Simulation summary

Formula, Symmetry, Case, Functional, Result
orthorhombic Al3InSi2O10, Pnn2, -, PBEsol, minimum optical phonon frequency ω_min at the Γ point (imaginary modes negative) -102.9 cm-1; direction-averaged optical dielectric constant 2.979; polarization-averaged long-wavelength refractive index 1.726
trigonal Pb3Sn3S2Se4, P-3m1, +1.5% uniaxial strain along [1-100], PBEsol, minimum optical phonon frequency ω_min at the Γ point (imaginary modes negative) 29.58 cm-1
1T-TaS2, -, +2.4% biaxial strain in the (0001) plane, HSE06+D3(BJ), minimum optical phonon frequency ω_min at the Γ point (imaginary modes negative) 226.5 cm-1
MgScTi, P3m1, on the lattice of MgScZr, HSE12, minimum optical phonon frequency ω_min at the Γ point (imaginary modes negative) 86.52 cm-1
t-HfO2, -, -, HSE06, minimum optical phonon frequency ω_min at the Γ point (imaginary modes negative) 78.35 cm-1
tetragonal CaAlIn, I4/mmm, -, PET-OMat-S (machine-learned potential), minimum optical phonon frequency ω_min at the Γ point (imaginary modes negative) 67.80 cm-1
trigonal CoSF, P3m1, on the lattice of IrSF, rVV10, minimum optical phonon frequency ω_min at the Γ point (imaginary modes negative) 170.1 cm-1
cubic ZrZnCu4, F-43m, -, r2SCAN, minimum optical phonon frequency ω_min at the Γ point (imaginary modes negative) 103.7 cm-1